Computed values

cobalt, (110) slab, ~9 Å thick by PBEsol → magnetic moment 1.68 μB per atom
VNbC2 (P-6m2), (11-20) surface, 5.9 Å film by PBEsol → magnetic moment 0.06 μB per atom